low-density amorphous structure of InGaZnO4 at 5.53 grams per cubic centimetre, In atom (neighbours O at 2.11, 2.12, 2.17, 2.21 and 2.31 Å; H at 1.91 Å; nearest metal Ga at 3.27 Å; 1.92 Å from the defect) at interstitial H (charge -1; as H on metal; nearest metals In at 1.9 Å, In at 2.0 Å, Zn at 2.2 Å, Ga at 3.2 Å and Zn at 3.3 Å)
functional: HSE06 on r²SCAN geometries
remark: such values missed their lab check, which had only other elements; a learned potential made the glass; usually not the lowest form at this charge
¹¹⁵In NQCC (C_Q): 191 MHz
quadrupolar asymmetry: 0.63